- YMgAu2Sn2 [P-4m2], slab: large: RPBE (remark: +0.46 eV on another face) RPBE adsorption energy of H relative to that of CO 0.92 eV